Computed values

optB86b-vdW on r2SCAN geometries predicts that a copper interstitial defect (Cu_i) in tetragonal Ta (P42/mnm, no. 136) (remark: not checked against measurements) has an impurity formation energy of Cu with μ_Cu = E_bulk(Cu) of 2.43 eV.
RPBE//r2SCAN+rVV10 predicts that the reaction N-SiH2I* + NH2 → N-SiHI* + NH3 (hydrogen abstraction by a radical; following N-H* + SiH2I2 → N-SiH2I* + HI; the grafted Si is bonded to one NH of the surface) on β-Si3N4(0001) with NH2 at 6.0 × 10¹⁴ cm⁻² and NH at 6.0 × 10¹⁴ cm⁻² (simulation box cross-sectional area: 1.50 nm2) (remark: not checked against measurements; no other adsorption site was searched) has a binding energy of the reactant to the surface (negative if bound) of -0.03 eV.
binary-encounter-Bethe (BEB) theory on Hartree-Fock orbitals with an ωB97M-V threshold gives gaseous Sn(CH2Ph)Cl3 (name: (benzyl)trichlorotin) (remark: not checked against measurements) an electron collisional ionisation rate coefficient in a Maxwellian plasma with kT_e = 2 eV of 6.3e-16 m³/s, an electron collisional ionisation rate coefficient in a Maxwellian plasma with kT_e = 3 eV of 5.1e-15 m³/s, an electron collisional ionisation rate coefficient in a Maxwellian plasma with kT_e = 5 eV of 3.4e-14 m³/s and an electron collisional ionisation rate coefficient in a Maxwellian plasma with kT_e = 10 eV of 1.8e-13 m³/s.
rev-vdW-DF2//r2SCAN+rVV10 gives (cyclopentadienyl)tris(dimethylamido)hafnium adsorbed on a full inhibitor layer of butyl(dimethylamino)dimethylsilane (bound by SiMe2(nBu)(NMe2) → SiC8H20N* + ½ H2; 1.3 per nm²), less one molecule per cell, on bare (111) face of copper (1.48 nm² of surface per supercell) (remark: not checked against measurements) an adsorption energy for molecular (undissociated) adsorption, negative if favourable of -1.07 eV.
LAK on r2SCAN geometries gives an In atom (bonded to 4 O and 1 H; to 5 O without the defect; 2.05 Å from the defect) at an O vacancy holding one H (charge +1; as H on metal; the missing O was bonded to 2 In and 1 Zn; nearest metals Zn at 1.8 Å, In at 2.1 Å, In at 2.1 Å, Ga at 3.3 Å and Zn at 3.5 Å) in amorphous InGaZnO4 generated with a cooling rate of 3 K/ps (remark: such values missed their lab check, which had only other elements; a learned potential made the glass) a nuclear quadrupole interaction constant C_Q(¹¹⁵In) of -168 MHz.
HSE06 on r2SCAN geometries gives an O atom (bonded to 1 In, 1 Ga and 1 Zn; 2.96 Å from the defect) at an O vacancy (charge +2; the missing O was bonded to 1 In and 2 Ga; nearest metals In at 2.2 Å, Ga at 3.0 Å, Ga at 3.0 Å, Zn at 3.1 Å and Ga at 3.4 Å) in amorphous In-Ga-Zn-O (In:Ga:Zn = 1:1:2) (remark: such values missed their lab check; a learned potential made the glass) a C_Q(¹⁷O) of 5.07 MHz.
r2SCAN+rVV10 predicts that Ru(EtCp)2 adsorbed on amorphous Al2O3 with 7.2 OH per nm² (adsorbed without dissociation, 0.45/nm²) (remark: one small patch, and a learned potential made the glass; the surface is metastable, as it has a lower form) has a shortest nonbonded Ru···H distance between adsorbate Ru and surface H of 2.56 Å and a largest Δr(Ru–C) upon adsorption of 0.029 Å.
B3LYP-D4/C-PCM predicts that the second transition state in the aqueous cleavage of the Al-N bond of Al(OH)2(H2O)-NHAl(OH)2(H2O) (a cluster model of AlN) by HO2⁻ (keeping its O-O bond) (3 further explicit waters, etchant at 1 mol/L, a path on which the metal first binds the new group; at this point: Al-N breaks) has a length of the Al–N bond to the leaving group of 3.057 Å and an imag. freq. (abs. value) of 102 cm^-1.
binary-encounter-Bethe (BEB) theory on Hartree-Fock orbitals with an ωB97M-V threshold predicts that gaseous Zr(MeCp)Me(OMe) (name: methoxo(methyl)(methylcyclopentadienyl)zirconium) (remark: not checked against measurements; Hartree-Fock's electronic state may differ from DFT's) has a peak electron-impact total ionization cross section (TICS) of 25.6 Å² and a position of the maximum in the electron ionisation cross-section of 74 eV.
r2SCAN+rVV10 predicts that AlMe2Cl adsorbed on amorphous Si2N2O with 1.7 NH2, 3.4 OH and 3.4 NH per nm² (adsorbed without dissociation, 0.85/nm²) (remark: not checked against measurements; one small patch, and a learned potential made the glass; counts from the monomer, though the vapour can be largely dimers; the surface is metastable, as it has a lower form) has an electronic adsorption energy ΔE_ads, exothermic negative of -1.64 eV.
r2SCAN ΔSCF on HSE06 geometries gives an O atom (bonded to 2 Si at 1.64 to 1.66 Å with an angle of 137°; 2.9 Å from the defect's centre; 1.2 Å into the amorphous SiO2 from the interface) at a regular Si-Si bond with added NH (charge 0; 1.4 Å into the Si from the interface) in a stack of (001)Si/SiO2 structure (model no. 2) (remark: atoms' shifts narrowly missed their lab check; one small model of the interface) an O 1s BE shift vs. the same atom without the defect of 0.13 eV.
r2SCAN+rVV10 gives few-layer MoS2 (N = 3) with AbA CaC AcA stacking order (stacking order: bottom → top, anions: uppercase) a fixed lattice constant (a = a_monolayer) of 3.171 Å.
harmonic transition-state theory on r2SCAN+rVV10//rev-vdW-DF2 predicts that the formation of Ni(CO)3* and CO* from Ni(CO)4* on the Al/Ni-terminated (110) facet of NiAl already carrying 22.4 Ni adatoms per nm² (slab area 0.94 × 10⁻¹⁴ cm² per cell) (remark: the same calculation in rev-vdW-DF2 missed its lab check on clean surfaces' barriers; may include the slab's own magnetism; may be too fast, as any rise to the separated fragments isn't counted) has a log10 of the reactive sticking coefficient at 300 °C of 0.0.
rev-vdW-DF2//r2SCAN+rVV10 gives the reaction O-SiH2(NEt2)* → O-SiH2(NHEt)* + CH2=CH2 (alkene elimination; following O-H* + SiH2(NEt2)2 → O-SiH2(NEt2)* + HNEt2; the grafted Si is bonded to one O of the surface) on α-cristobalite SiO2(101) with 4.9 single silanols per nm² (1.63 nm² cell) (remark: not checked against measurements) a forward activation energy of 1.93 eV and an activation energy of the reverse reaction starting from the adsorbed products of 1.03 eV.
ωB97M-V/SMD//B3LYP-D4 predicts that the aqueous cleavage of the Si-Si bond of SiH2(OH)-SiH2CH3 (a cluster model of carbon-doped silicon) by water (3 additional explicit water molecules, pure water, direct pathway without an adduct) (remark: this method missed its lab check) has a gas-phase electronic component of the free-energy barrier at 25 °C of 167.4 kJ mol⁻¹, an implicit solvation term in ΔG‡ (25 °C) of -78.7 kJ mol⁻¹, a vibrational zero-point term in the activation Gibbs energy at T = 25 °C of 2.3 kJ mol⁻¹, a thermal enthalpy component of the free energy barrier at 25 °C of -1.2 kJ mol⁻¹ and an activation entropy term −TΔS‡ at 25 °C of 40.3 kJ mol⁻¹.
HISS predicts that interstitial N in 4H-SiC (P63mc) (net spin 1 μB at charge 0 and 0 μB at charge -1, in a metastable form at charge -1) (remark: from an extrapolated curve; such barriers missed their lab check, and real ones can be far lower) has a classical hole capture barrier at charge -1 from the configuration coordinate diagram of 0.97 eV.
ωB97M(2)//PBE0-D3(BJ) gives the gas-phase reaction BCl2I → BCl2 + I (remark: not checked against measurements) a bond dissociation enthalpy, ΔH_298 of 334.8 kJ mol⁻¹.
r2SCAN+rVV10//rev-vdW-DF2 predicts that N_ad on Ru(0001) (remark: the same calculation in rev-vdW-DF2 missed its lab check) has a formation energy relative to NH3(g) and H2(g) of -0.38 eV.
r2SCAN-D4//PBE0-D3(BJ) gives the gas-phase reaction Ga(acac)3 + NH3 → Ga(NH2)(acac)2 + Hacac (acac: acetylacetonato) (remark: not checked against measurements) a heat of reaction at 298 K (ΔH, negative if exothermic) of 91.2 kJ mol⁻¹.
ωB97X-D3(BJ) gives gaseous SbOBr2 (name: dibromooxoantimony) a stockholder (Hirshfeld) charge on Sb of 0.48 e, a stockholder (Hirshfeld) charge on O of -0.22 e, a net charge on each Br atom from Hirshfeld population analysis of -0.13 e, a Hirshfeld spin population ρ_spin(Sb) of 0.05, a Hirshfeld spin population ρ_spin(O) of 0.86 and a Hirshfeld Nα − Nβ for each Br atom of 0.04.
transition-state theory on RPBE//r2SCAN+rVV10 gives the etch step (*Si)2(*SiH)SiH + Cl2(g) → (*Si)2SiHCl + *SiHCl (Cl2 breaking the Si-Si dimer bond) on Si(100)-(2×1):H with one H on each dimer atom (periodic surface cell, 1.18 nm² in area) (remark: r2SCAN+rVV10 missed its lab check on barriers; a lower path may exist) a log10 of the rate in s⁻¹ at which a free site reacts over the barrier with the gas at 1 Torr, 25 °C of -6.3, a log10 of the rate in s⁻¹ at which a free site reacts over the barrier with the gas at 1 Torr, 250 °C of -2.3 and a log10 of the rate in s⁻¹ at which a free site reacts over the barrier with the gas at 1 Torr, 600 °C of -0.1.
r2SCAN+rVV10 on rescaled rev-vdW-DF2 geometries gives one aluminum atom incorporated on the silicon sublattice of TiSi at 5.0 Å below the Si/Ti-terminated (210) face (axes b < c < a) (remark: the same calculation in rev-vdW-DF2 missed its lab check on pure metals) an E_f(Al_Si) with respect to solid Al and Si of 0.96 eV.
ωB97M-V//ωB97X-D3(BJ) gives gaseous Cp (name: cyclopentadienyl radical) (remark: not checked against measurements) a vertical ionization energy of 8.44 eV, an EA_v of 1.60 eV and a VDE (anion) of 1.98 eV.
r2SCAN+rVV10 with its own Born charges and ε∞ predicts that rock-salt SrO (stress-free, space group Fm-3m, pseudocubic axes a ≤ b ≤ c, single domain at 0 K and fixed strain) has a static k-value in the a direction of 16.2, a zero-frequency dielectric constant for E ∥ b of 16.2 and a static k value in the c direction of 16.2.